Crystal; Space group; Method; a-axis length [Å]; c [Å]
rhombohedral CaCu3Se3; R-3; r2SCAN; 6.906; 20.58